First-principles data

m-zirconium dioxide, substitutional chlorine on the oxygen site neighboring substitutional nitrogen on the oxygen site (Cl_O–N_O), charge +3, spin 1/2, on the O site with 3 Zr at a mean 2.09 Å and the O site with 3 Zr at a mean 2.09 Å, about C1 symmetry, nucleus: O with 3 Zr at 2.09 to 2.19 Å, 2.68 Å from the atom with the most spin | PBEsol on HSE06 geometries | isotropic hyperfine parameter a for ¹⁷O: -1.65 MHz | ¹⁷O dipolar hyperfine coupling T (A∥ = a_iso + 2T): -4.49 MHz | nuclear quadrupole coupling constant of ¹⁷O: 0.54 MHz | net spin within the atom's Voronoi cell: 0.030 electrons
amorphous ternary oxide containing indium and zinc in a mole ratio of 2 to 1, In atom (bonded to 4 O and 1 H; to 5 O without the defect; 1.85 Å from the defect) at interstitial H (charge -1; as H on metal; nearest metals Zn at 1.8 Å, In at 1.9 Å, Zn at 2.3 Å, Zn at 2.9 Å and In at 3.5 Å) | HSE06 on r2SCAN geometries (remark: such values missed their lab check, which had only other elements; a learned potential made the glass; usually not the lowest form at this charge) | ¹¹⁵In NMR quadrupolar coupling parameter C_Q: 278 MHz
wurtzite gallium(III) nitride, substitutional boron on the gallium site neighboring a beryllium interstitial (B_Ga–Be_i), charge +1, spin 1/2, about Cs symmetry, nucleus: Ga with 4 N at 1.93 to 2.08 Å, 2.5 Å from the atom with the most spin, mean of 2 alike | PBEsol on HSE06 geometries (remark: this charge is never the stable one) | ⁶⁹Ga quadrupole coupling constant: 30.2 MHz | net spin within the atom's Voronoi cell: 0.036 electrons
amorphous ternary oxide containing gallium and zinc in a mole ratio of 1 to 5, O atom (bonded to 4 Zn at 1.83 to 2.02 Å), quenched sample no. 7, free of defects | r2SCAN (remark: such values missed their lab check; a learned potential made the glass; the sign means little, as η is near 1) | ¹⁷O quadrupolar coupling constant C_Q: 1.63 MHz | asymmetry parameter of the nuclear quadrupole interaction: 0.95
non-crystalline In–Ga–Zn oxide with [In]:[Ga]:[Zn] = 2:1:1, O atom (bonded to 3 Ga; 3.27 Å from the defect) at an O vacancy holding one H (charge -1; as H on metal; the missing O was bonded to 1 In, 1 Ga and 1 Zn; nearest metals Zn at 1.5 Å, Ga at 1.8 Å, In at 2.0 Å, Ga at 2.7 Å and Zn at 3.5 Å) | r2SCAN (remark: not checked against measurements; a learned potential made the glass; the structure isn't a minimum in HSE06; it may ionize in a larger cell; metals trap two of the electrons, and in HSE06 such forms are almost never as stable as charge +1; without the cell's charged background, about 0.2 eV higher per unit of positive charge; with the core hole its sign may differ) | O 1s XPS binding energy shift (initial-state approximation) referenced to the mean of all O sites in the defect-free film: 0.13 eV | change in the atom's initial-state O 1s binding energy on introducing the defect: -0.26 eV
α-aluminum oxide, substitutional gallium on the aluminum site neighboring a copper interstitial (Ga_Al–Cu_i), charge +2, spin 1/2, about C1 symmetry, nucleus: O with 4 Al at 1.89 to 2.07 Å and 1 Cu at 2.04 Å, 2.04 Å from the atom with the most spin | r2SCAN on HSE06 geometries (remark: in a test radical the isotropic part was over 25% off the all-electron value) | isotropic hyperfine parameter a for ¹⁷O: -5.06 MHz | ¹⁷O dipolar hyperfine coupling T (A∥ = a_iso + 2T): -4.58 MHz
alpha-quartz silicon dioxide, substitutional zirconium on the silicon site neighboring an oxygen monovacancy (Zr_Si–V_O), most favourable atomic arrangement for each defect charge | HSE06 (remark: not checked against measurements) | ΔEf (q = 0) at a hydrostatic volume change ΔV/V0 = -1.5%: 54 meV | ΔEf (q = 0) at a hydrostatic volume change ΔV/V0 = +1.5%: -54 meV | formation enthalpy change of the defect in charge state 0 with -2% equibiaxial strain in the (001) plane: 126 meV | formation enthalpy change of the defect in charge state 0 with +2% equibiaxial strain in the (001) plane: -140 meV | strain-induced shift in formation energy for the lowest-energy defect orientation, uniaxial stress along [100], -1% strain, q = 0: -4 meV | strain-induced shift in formation energy for the lowest-energy defect orientation, uniaxial stress along [100], +1% strain, q = 0: -71 meV
cubic indium(III) phosphide (No. 216), substitutional oxygen on the phosphorus site neighboring a hydrogen interstitial (O_P–H_i), charge +2, Cs symmetry, local vibrational mode: the highest of 5, mainly a stretch of O-H | r2SCAN (remark: the structure may be metastable in r2SCAN) | harmonic wavenumber ν̃: 3615 1/cm | harmonic frequency calculated in the 64-atom host supercell with one k-point: 3623 1/cm | harmonic LVM frequency ω after D-for-H substitution at the defect: 2631 1/cm | harmonic vibrational frequency with ¹⁸O substituted for ¹⁶O at the defect O atom: 3603 1/cm
the reaction SiHCl3* → SiHCl2* + Cl* on Si-terminated PtSi(011) (axes b < a < c) precovered with 6.3 Cl per nm², 1.58 nm² cell | harmonic transition-state theory on r2SCAN+rVV10//rev-vdW-DF2 (remark: the same calculation in rev-vdW-DF2 missed its lab check on clean surfaces' barriers; the barrier may be too high, as the path starts above the reactants' lowest state; the surface itself rearranges) | base-10 logarithm of the forward reaction rate constant in s⁻¹ at 200 °C: -14.5 | base-10 logarithm of the forward reaction rate constant in s⁻¹ at 300 °C: -9.9 | base-10 logarithm of the forward reaction rate constant in s⁻¹ at 400 °C: -6.7 | log10 of the reactive sticking probability at 300 °C, assuming no blocking by the layer: -23.3
cubic tantalum monocarbide (No. 225), free-standing [110] nanowire (d = 0.6 nm), 8 atoms/cell, cell formula Ta4C4 | RPBE on rescaled r2SCAN geometries | smeared DOS at EF (Fermi level inside the gap): 0.0835 states/(eV atom)
MeOH adsorbed on GaAs(110), with one OH on each top Ga and one H on each top As, adsorbed without dissociation, 0.74/nm² | r2SCAN+rVV10 (remark: the surface is metastable, as it has a lower form) | shortest H···acceptor distance in an O-H···O hydrogen bond from the adsorbate: 1.67 angstrom | largest Δr(O–H) upon adsorption: 0.027 angstrom | largest Δr(C–H) upon adsorption: 0.002 angstrom | largest Δr(C–O) upon adsorption: 0.000 angstrom
rutile stannic oxide (No. 136), substitutional phosphorus on the oxygen site (P_O), 1×10²⁰ cm⁻³ defects in the +3 charge state, P displaced on relaxation into an interstitial–vacancy-like pair, without phonon–carrier scattering | r2SCAN + T-matrix and Boltzmann transport (remark: this method missed its lab check on dopants that give free carriers; the defect's scattering is probably a little low) | average phonon-defect scattering rate at 1.5 THz: 25 ns⁻¹ | average phonon-defect scattering rate at 2 THz: 170 ns⁻¹ | average phonon-defect scattering rate at 3 THz: 190 ns⁻¹ | average phonon-defect scattering rate at 4 THz: 170 ns⁻¹ | average phonon-defect scattering rate at 6 THz: 190 ns⁻¹ | average phonon-defect scattering rate at 8 THz: 170 ns⁻¹
tetragonal copper dialuminide (No. 140), random distribution of Ge on the Al sublattice, 6.2 defects per 100 lattice sites, i.e. 9% of the Al sublattice, static lattice, directionally averaged | LDA + Kubo-Greenwood on PBEsol geometries | residual electrical resistivity: 7.6 uOhm cm | concentration-normalised residual resistivity of the defects: 1.2 μΩ cm per % of sites
amorphous ternary oxide containing gallium and zinc in a mole ratio of 1 to 2, O atom (bonded to 2 Ga and 2 Zn; to 2 Ga and 1 Zn without the defect; 3.14 Å from the defect) at an O vacancy (charge 0; the missing O was bonded to 1 Ga and 3 Zn; nearest metals Zn at 1.5 Å, Ga at 1.7 Å, Zn at 2.2 Å, Zn at 2.2 Å and Zn at 3.3 Å) | r2SCAN (remark: not checked against measurements; a learned potential made the glass; with the core hole its sign may differ) | O 1s XPS binding energy shift (initial-state approximation) referenced to the mean of all O sites in the defect-free film: 0.19 eV | change in the atom's initial-state O 1s binding energy on introducing the defect: 0.17 eV
ferroelectric LiTaO3 (R3c), Cu on Ta's site | DD-RSH-CAM | Cu–O nearest-neighbour bond length for charge +4: 1.83 angstrom | off-centre displacement of the Cu atom at charge +4: 0.74 angstrom | Cu–O nearest-neighbour bond length for charge +2: 1.80 angstrom | off-centre displacement of the Cu atom at charge +2: 0.56 angstrom | Cu–O nearest-neighbour bond length for charge -2: 1.95 angstrom | off-centre displacement of the Cu atom at charge -2: 0.08 angstrom
diamond cubic silicon (No. 227), substitutional arsenic neighboring substitutional sulfur (As_Si–S_Si), charge 0, spin 1/2, about Cs symmetry, nucleus: S with 3 Si at 2.28 to 2.31 Å, part of the defect, 2.3 Å from the atom with the most spin | DD-PBE0 on HSE06 geometries (remark: the cell is far too small for this state; the isotropic part lacks core polarization) | ³³S hfcc a_iso: 147 MHz | anisotropic ³³S hyperfine parameter b (A∥ = a + 2b): 1.37 MHz